Simulation summary

[DFT (PBEsol)] BaAgAl2Si (Imm2): formation enthalpy = -0.32 eV per atom
[BEEF-vdW] PbSn2Se2Te (No. 156): formation enthalpy = -0.44 eV per atom
[WC] W2Ti2Si3Ge (No. 6) (remark: doubtful: it includes the strain energy of another functional's geometry): formation enthalpy = -0.28 eV per atom
[r2SCAN meta-GGA] Ga7NP6 (No. 119): formation enthalpy = -0.44 eV per atom
[vdW-DF3-opt2] W3MoGeSi7 (No. 99): formation enthalpy = -0.32 eV per atom
[DFT (PBEsol)] In2Si2O7 (C2/m): formation enthalpy = -2.32 eV per atom
[r2SCAN meta-GGA] SrLuO4 (No. 8): formation enthalpy = -2.48 eV per atom
[r2SCAN meta-GGA] WMoSi2C4 (No. 156): formation enthalpy = 0.12 eV per atom
[SCAN+rVV10] AgSbSn2 (P4/mmm): formation enthalpy = 0.19 eV per atom
[SCAN] ScPdZn (No. 63) (remark: doubtful: it includes the strain energy of another functional's geometry): formation enthalpy = -0.81 eV per atom
[vdW-DF] ScTiIrGa (No. 99): formation enthalpy = -0.71 eV per atom
[vdW-DF-cx] AgCl3 (No. 166) (remark: doubtful: it relaxed to a cell whose proportions differ from the given one's by over 8%): formation enthalpy = -0.51 eV per atom
[r2SCAN meta-GGA] Mg3PtAl3Ge2 (P-62m): formation enthalpy = -0.50 eV per atom
[DFT (PBEsol)] CsRbHOI (No. 8): formation enthalpy = -1.45 eV per atom
[r2SCAN meta-GGA] AuBiOS (No. 67): formation enthalpy = -0.69 eV per atom
[r2SCAN meta-GGA] BaCu2B2 (No. 139): formation enthalpy = 0.20 eV per atom
[HSE06 hybrid DFT] MgYAg2Si2 (No. 164) (remark: doubtful: it includes the strain energy of another functional's geometry): formation enthalpy = -0.35 eV per atom
[DFT-LDA] Rb2YScSe3S (No. 6): formation enthalpy = -1.77 eV per atom
[AM05] LaPt2CuSi2 (No. 164) (remark: doubtful: it includes the strain energy of another functional's geometry): formation enthalpy = -0.86 eV per atom
[vdW-DF2] IrPSe (No. 198): formation enthalpy = -0.50 eV per atom
[DFT (PBEsol)] MgZn2Se2Te (Cmc21): formation enthalpy = -0.74 eV per atom
[DFT-LDA] ZrAuAl2 (No. 123): formation enthalpy = -0.63 eV per atom
[DFT (PBEsol)] LiCuF2 (No. 166): formation enthalpy = -2.01 eV per atom
[PET-MAD-S 1.6 (machine-learned potential)] Cs2AuBr (No. 63): formation enthalpy = -1.22 eV per atom